Computed values

Task: estimate the rev-vdW-DF2 result for a bilayer of MoSSe (S-Mo-Se from the bottom) on MoSSe (Se-Mo-S from the bottom) in AbA AbA stacking (at +2% biaxial strain, sites lettered from the bottom, anions in capitals) (remark: not checked against measurements; sensitive to the choice of valence shells).
Answer: stacking energy relative to AbA BcB 84.35 meV per unit cell and perpendicular distance between facing atomic planes of neighbouring layers 3.617 Å

Q: What does optB86b-vdW give for a bilayer of WSSe (Se-W-S from the bottom) on WSSe (S-W-Se from the bottom) in AbA AbA stacking (under -2% biaxial strain, stacking listed bottom to top, anions in uppercase) (remark: not checked against measurements; sensitive to the choice of valence shells)?
A: The stacking energy relative to AbA BcB is 59.02 meV per unit cell and the perpendicular distance between facing atomic planes of neighbouring layers is 3.803 Å.

Q: What does rev-vdW-DF2 give for a bilayer of H-WSTe (S-W-Te from the bottom) in AbA AbA stacking (stacking sequence read from the bottom up, capital letters denote anions) (remark: not checked against measurements; rough, as the gap is nearly or fully closed; sensitive to the choice of valence shells)?
A: The stacking energy relative to AbA BcB is 86.06 meV per unit cell and the perpendicular distance between facing atomic planes of neighbouring layers is 3.840 Å.